Computed values

At the r2SCAN with half a core hole level, an O atom (neighbours In at 2.03 Å (which has 5 O), In at 2.04 Å (5 O), In at 2.36 Å (6 O); 3.99 Å from the defect) at an O vacancy (charge 0; the missing O was bonded to 1 In, 1 Ga and 2 Zn; nearest metals In at 1.6 Å, Zn at 1.8 Å, Ga at 2.3 Å, Zn at 2.8 Å and Ga at 3.4 Å) in amorphous InGaZnO4 (cooled at 270 K/ps) (1 eV broadening, energy scale calibrated to ZnO's measured peak) (remark: such values missed their lab check; a learned potential made the glass) shows an onset energy of the oxygen K-edge NEXAFS spectrum at the 0.25 Mb level of 530.82 eV, an intensity-weighted mean energy of the O K-edge absorption (528–548 eV) of 538.45 eV, an E_peak (O K-edge XAS, peak 1 of 4) of 532.7 eV, an O K-edge absorption peak energy (2nd of 4 peaks) of 535.4 eV, an O K-edge photoabsorption peak location (no. 3 of 4) of 537.5 eV and an energy of the 4th of 4 peaks in the oxygen K-edge X-ray absorption spectrum of 543.8 eV.